Simulation summary

Compound, Symmetry, Theory, Result
Ba(OH)Br, Pnma, DFT (r2SCAN), average QTAIM charge of Ba 1.60 e; average QTAIM charge of O -1.33 e; average QTAIM charge of H 0.53 e; average QTAIM charge of Br -0.81 e
Ta5Mo4Fe, P4/mmm, DFT (r2SCAN), average QTAIM charge of Ta 0.61 e; average QTAIM charge of Mo -0.58 e; average QTAIM charge of Fe -0.76 e
Sc6Cu5, Immm, DFT (r2SCAN), average QTAIM charge of Sc 1.42 e; average QTAIM charge of Cu -1.70 e
CaBiF5, P21/c, DFT (r2SCAN), average QTAIM charge of Ca 1.71 e; average QTAIM charge of Bi 2.26 e; average QTAIM charge of F -0.79 e